DFT results

wadsleyite (Mg₂SiO₄), Sb_Si | the study of a defect (r2SCAN, against HSE06's band edges) | mid-gap defect formation energy in the most favourable chemical-potential limit 2.03 eV
AuZn₁₅Sn₁₆Sb₃₂ [No. 81] | DFT (PBEsol) | calculated energy gap 0.0 eV
MnZrO₃(112̄6) [No. 161] | DFT (r2SCAN) | surface energy σ 1.5 J m-2
Ti3Zn2N [P4132], (211) surface | DFT (r2SCAN) | surface energy σ 2.1 J m-2
GdTl [No. 123] | DFT (r2SCAN) | net spin moment 0.0 μB per atom
Cs₈K₈Pb₁₅PdCl₄₈ [No. 1] | hybrid DFT (HSE06) | calculated energy gap 1.8 eV
La2Au3In5 [Cmc21] | DFT (r2SCAN) | elastic shear modulus 33 GPa | tensile modulus 87 GPa
VO₂(B) [No. 12] | r2SCAN+U+rVV10 | elastic shear modulus 64 GPa | tensile modulus 172 GPa
AcGaO₃ [No. 221] | DFT (r2SCAN) | V/N 12 A^3/atom
Sc4TeSe3 [Pmmm] | DFT (r2SCAN) | V/N 22 A^3/atom
Hf₄ZrC₄ [No. 87] | DFT (r2SCAN) | bulk modulus B_0 201 GPa
MnRh₁₆Pt₇(1 1 1̄) [No. 8] | DFT (r2SCAN) | surface energy σ 2.5 J m-2
Cu₂ZnSiSe₂S₂ [No. 31] | DFT (r2SCAN) | E_b (hydrogenic donor) 30.7 meV | effective Bohr radius of a hydrogenic donor 24.9 angstrom | ε_static (point-charge screening) 9.4
TiBe16Ge15As32 [P-4] | r2SCANh | V/N 20 A^3/atom
LuPt₂B [No. 180] | r2SCAN+rVV10 | volumetric mass density 15.33 g cm⁻³ | energy relative to the most stable decomposition products -65 meV per atom | crystal binding energy relative to isolated atoms 6.85 eV per atom | Fermi-level density of states 0.19 per eV per atom
La₃MnN₅ [No. 140] | r2SCAN+rVV10 | net spin moment 0.1 μB per atom